Compound	Space group	Method	Result
orthorhombic Co2MnO5(OH)	Pmn2_1	r2SCAN	volume 8.0 Å³/atom
monoclinic SrLa2MnO6	P2_1/m	HSE06	calculated least direct gap 2.64 eV; density 6.35 g/cm³
orthorhombic ZnSnWO6	Pbcn	r2SCANh	calculated least direct gap 4.53 eV; density 7.63 g/cm³
ZnSbCl7	Fddd	r2SCAN+rVV10	calculated least direct gap 1.92 eV